- Rh$_4$SrSi$_4$ (P4$_2$/nmc): DFT (r2SCAN) mean interband ε2 from 800 to 2500 nm 36
- Zn$_8$ZrSc$_3$ (P3m1): DFT (r2SCAN) electrons per atom (filled shells, Sc 3d) 2.1, band centre from the Fermi level (filled shells, Sc 3d) -1.45 eV, electrons per atom (filled shells, Zr 4d) 3.6, band centre from the Fermi level (filled shells, Zr 4d) -1.49 eV, electrons per atom (filled shells, Zn 3d) 9.9, band centre from the Fermi level (filled shells, Zn 3d) -7.40 eV